First-principles data

Crystal	Symmetry	Functional	Cell volume per atom [Å³ per atom]
Ba2HfZrO6	P4/mmm	DFT (r2SCAN)	14.7